- Nb-Mo-Pt-Cu compound NbMo4Pt2Cu [P-4m2]: MACE-MPA-0 (machine-learned potential) ΔEf -0.12 eV per atom
- indium tin phosphide (InSnP) [F-43m]: PBEsol+D3(BJ) ΔEf 0.37 eV per atom
- BCTa2 [P-6m2]: HSE06 ΔEf -0.42 eV per atom
- Mg-Cd-Sn compound MgCd2Sn [P4/mmm]: r2SCAN ΔEf -0.01 eV per atom
- lead tin telluride (Pb5SnTe6) [C2/m]: r²SCAN+rVV10 ΔEf -0.46 eV per atom
- Pt4NbV3 [I4/mmm]: SevenNet-0 (machine-learned potential) ΔEf -0.55 eV per atom
- Mg-Rh-In compound MgRh3In2 [P-3m1]: LDA (remark: doubtful: it includes the strain energy of another functional's geometry) ΔEf -0.53 eV per atom
- copper tin antimonide (Cu4SnSb10) [R3m]: LDA (remark: doubtful: it includes the strain energy of another functional's geometry) ΔEf 0.26 eV per atom
- barium aluminum tantalum oxide (Ba2AlTaO6) [P4/mmm]: PBEsol ΔEf -3.11 eV per atom
- magnesium hafnium arsenide (MgHf3As4) [Pm-3m]: vdW-DF3-opt1 ΔEf -0.88 eV per atom
- Y-Ni-Ag compound YNiAg [Cmcm]: PET-OMat-S (machine-learned potential) ΔEf -0.33 eV per atom
- Sn3Ge3S2Se2Te2 [Cm]: SG4 ΔEf -0.27 eV per atom
- barium indium phosphide (BaIn2P2) [R-3m]: PET-OMat-S (machine-learned potential) ΔEf -0.58 eV per atom
- AgI2K2ORb [I4mm]: r²SCAN+D3(BJ) ΔEf -1.31 eV per atom
- scandium telluride (Sc2Te3) [P21/m]: r2SCAN ΔEf -1.44 eV per atom
- Ca-Pt-Li compound CaPtLi2 [P4/mmm]: r2SCAN ΔEf -0.40 eV per atom
- ordered Cd0.2Hg0.8Te [I-4m2]: PBEsol ΔEf -0.19 eV per atom
- Mg-Ag-Zn compound MgAgZn2 [I4/mmm]: PET-MAD-S 1.6 (machine-learned potential) ΔEf -0.10 eV per atom
- La-Au-Sn compound LaAuSn [P63/mmc]: r²SCAN+rVV10 ΔEf -0.96 eV per atom
- Hf2TaNb5S12 [P1]: PBEsol ΔEf -1.19 eV per atom
- W-Ti compound W4Ti3 [R3m]: MACE-MPA-0 (machine-learned potential) ΔEf -0.04 eV per atom
- ordered Hf0.5Zr0.5Co2 [F-43m]: r2SCAN ΔEf -0.17 eV per atom
- copper uranium oxide (Cu3UO4) [I4/mmm]: MACE-MPA-0 (machine-learned potential) (remark: doubtful: it relaxed to a cell whose proportions differ from the given one's by over 8%) ΔEf -1.48 eV per atom
- calcium hafnium zirconium antimonide (Ca2HfZrSb4) [P2/m]: vdW-DF2 ΔEf -0.75 eV per atom